Calculated properties

When an O atom (bonded to 2 Ga and 1 Zn; 2.88 Å from the defect) at interstitial H (charge +1; as a hydroxyl; nearest metals Ga at 2.5 Å, Ga at 2.6 Å, Zn at 2.6 Å, In at 2.7 Å and Ga at 2.9 Å) in amorphous InGaZnO4 with a low mass density of 5.24 g cm⁻³ is calculated with HSE06 on r2SCAN geometries (remark: such values missed their lab check; a learned potential made the glass), the ¹⁷O quadrupole coupling C_Q (eQV_zz/h) is 6.12 MHz.